* V2CuSn in P4/mmm: r2SCAN n(V 3d) per atom summed over filled states 4.0, centroid of the occupied V 3d PDOS (EF = 0) -1.78 eV, n(Cu 3d) per atom summed over filled states 9.7, centroid of the occupied Cu 3d PDOS (EF = 0) -3.51 eV, n(Sn 5s) per atom summed over filled states 1.4, centroid of the occupied Sn 5s PDOS (EF = 0) -8.66 eV
* rhombohedral Ba12RhPd6 in No. 148: r2SCAN n(Ba 5p) per atom summed over filled states 6.0, centroid of the occupied Ba 5p PDOS (EF = 0) -14.10 eV, n(Rh 4d) per atom summed over filled states 9.1, centroid of the occupied Rh 4d PDOS (EF = 0) -1.87 eV, n(Pd 4d) per atom summed over filled states 9.7, centroid of the occupied Pd 4d PDOS (EF = 0) -2.65 eV
* RbCeCl4 in Pnma: r2SCAN+U n(Rb 4p) per atom summed over filled states 6.0, mean energy of the filled rubidium 4p states measured from the valence band edge -9.60 eV, n(Ce 5d) per atom summed over filled states 1.5, n(Ce 4f) per atom summed over filled states 1.2, mean energy of the filled cerium 4f states measured from the valence band edge -0.18 eV, n(Cl 3p) per atom summed over filled states 5.5
* Y(SeO4)F in C2/m: r2SCAN n(F 2p) per atom summed over filled states 5.6, mean energy of the filled fluorine 2p states measured from the valence band edge -1.87 eV